1. GaAl3Sb2As2 [Pmm2]: PBEsol empirical-model Hv 5.139 GPa, isotropic aggregate VP 4.932 km/s, polycrystalline shear wave velocity 2.789 km/s, elastic-constant Debye temperature TD 312.5 K
2. Ca2PbBr6 [C2/m]: r²SCAN+D3(BJ) atomic volume 33.5 Å3/atom
3. PbSiC3 [R-3m]: rVV10 average DOS within approximately ±0.2 eV of the Fermi level 0.134 states/eV per atom
4. CsKLi2Te2 [P4mm]: r²SCAN average electron effective mass 0.29 m_e
5. PbSiO3 [Pm-3m]: r²SCAN theoretical minimum direct band gap 3.749 eV
6. Ta2NbRh [P4/mmm]: r²SCAN density 13.83 g/cc, nearest-neighbor distance averaged over all atoms 2.792 Å, lattice parameter along the a axis 4.516 Å, cell parameter along the c axis 3.283 Å, average distance from the Rh site to its 8 nearest neighbors 2.792 Å
7. SiSSe [Ima2]: rev-vdW-DF2 structural energy difference relative to the C2/m form 3.06 meV atom⁻¹
8. MgScNO [P4/mmm]: r²SCAN (remark: doubtful: two programs disagree under PBEsol) total (electronic + ionic) dielectric constant 27.7
9. Y2InSn [Amm2]: r²SCAN E_form -0.78 eV/atom
10. Ba2O8IBr3 [C2]: r²SCAN (remark: doubtful: the cell and its end members may not have kept one structure) mixing enthalpy with respect to Ccce BaO4Br2 and Ccce BaO4I2 1.118 meV atom⁻¹
11. Pb2Te3 [R-3m]: r²SCAN+rVV10 atomic volume 33.4 Å3/atom
12. RbAgPo [P4/nmm]: HSE06 E_form -0.62 eV/atom
13. Zn2PbSeS3 [Cm]: PET-MAD-S 1.6+D3(BJ) (machine-learned potential) E_form -0.62 eV/atom
14. V2In3 [C2/m]: HSE06 atomic volume 19.1 Å3/atom
15. Ru2Al3 [P-3m1]: HSE06 (remark: without LO-TO splitting) highest phonon wavenumber at q = 0 (without LO–TO splitting) 368 cm-1
16. ZrMo2N [P4/nmm], on the lattice of ZrNb2N: HSE06 lowest ω_opt(Γ) (< 0 if imaginary) 85.45 cm-1
17. Al6PAs5 [P-4m2]: evGW0@r²SCAN theoretical minimum direct band gap 2.076 eV
18. SrCdS2O8 [P-3m1]: MACE-MPA-0 (machine-learned potential) (remark: without LO-TO splitting) highest phonon wavenumber at q = 0 (without LO–TO splitting) 1122 cm-1
19. CuAgIn2Se2Te2 [P1], +0.75% shear strain between [010] and [100]: HSE06 theoretical band gap Eg 0.89 eV
20. ZrTiZn4 [F-43m]: rVV10 average DOS within approximately ±0.2 eV of the Fermi level 0.712 states/eV per atom, DOS spin polarization near EF -27.30 %, largest single-site spin moment (m_max) 0.999 Bohr magnetons
21. CsMgAgS2 [Cmme]: PBEsol elastic-constant Debye temperature TD 179.3 K
22. KTlPb2Cl6 [R3], +2% biaxial strain in the (10-10) plane: r²SCAN lowest ω_opt(Γ) (< 0 if imaginary) 38.22 cm-1, mean electronic dielectric constant ε∞ 3.489, n∞ (orientational average) 1.868
23. Hf2ZrRh [P4/mmm], +0.8% uniaxial strain along [110]: rVV10 average DOS within approximately ±0.2 eV of the Fermi level 0.991 states/eV per atom, mean magnitude of the group velocity on the Fermi surface 3.325 10⁵ m/s, E(ε) − E(0) 0.496 meV atom⁻¹, uniaxial normal stress (compression negative) 0.988 GPa
24. MgZnSi2Sb2P2 [C2]: N12 atomic volume 23.1 Å3/atom